Calculated properties

When a C atom (bonded to 1 C at 1.51 Å and 3 Si at 1.94 to 1.98 Å; bonded to the added C; 1.1 Å into the 4H-SiC from the interface) at interstitial C (charge +1; spin moment 1 μB; 0.9 Å into the 4H-SiC from the interface) in a stack of SiO2 on 4H-SiC(1-100) is calculated with HSE06 (remark: one small model of the interface; includes a wider rearrangement of the stack; atoms move off their sites), the intrinsic-atomic-orbital (IAO) charge of C (ground state) is -0.73 e.